Simulation summary

DFT-r2SCAN gives strontium titanium ruthenium oxide (Sr4TiRuO8) (Cmmm) a magnitude of C_Q(Ru) of 167 MHz and a highest nuclear quadrupole resonance frequency of ruthenium of 50.0 MHz.
r2SCAN+U gives sodium vanadium fluoride (Na2VF5) (C2/c) a magnitude of C_Q(V) of 7.73 MHz and a highest nuclear quadrupole resonance frequency of vanadium of 1.65 MHz.
r2SCAN+rVV10 predicts that barium lanthanum gallium sulfide (BaLaGaS4) (P21/m) has a magnitude of C_Q(La) of 50.5 MHz, a highest nuclear quadrupole resonance frequency of lanthanum of 9.74 MHz, an EFG V_zz (Ga) of -1.45 ×10²¹ V/m², a η of the EFG at Ga of 0.09, a magnitude of C_Q(Ga) of 6.00 MHz and a highest nuclear quadrupole resonance frequency of gallium of 3.00 MHz.
r2SCAN+rVV10 gives rubidium tantalum nickel sulfide (Rb2TaNiS4) (Fddd) a magnitude of C_Q(Ni) of 71.0 MHz, a highest nuclear quadrupole resonance frequency of nickel of 35.7 MHz, an EFG V_zz (Ta) of -19.4 ×10²¹ V/m², a η of the EFG at Ta of 0.07, a magnitude of C_Q(Ta) of 1485 MHz and a highest nuclear quadrupole resonance frequency of tantalum of 318 MHz.
DFT-r2SCAN predicts that scandium nickel boride (ScNi6B4) (I-42m) has a magnitude of C_Q(B) of 0.573 MHz and a highest nuclear quadrupole resonance frequency of boron of 0.288 MHz.
DFT-r2SCAN gives barium palladium vanadium oxide (BaPdV2O8) (P-3) a magnitude of C_Q(V) of 1.82 MHz and a highest nuclear quadrupole resonance frequency of vanadium of 0.389 MHz.
DFT-r2SCAN gives intermetallic Ta2NbAu (P4/mmm) a magnitude of C_Q(Nb) of 65.8 MHz and a highest nuclear quadrupole resonance frequency of niobium of 11.0 MHz.
DFT-r2SCAN predicts that intermetallic Zr2TiPd3 (Cmmm) has a magnitude of C_Q(Ti) of 12.0 MHz and a highest nuclear quadrupole resonance frequency of titanium of 2.58 MHz.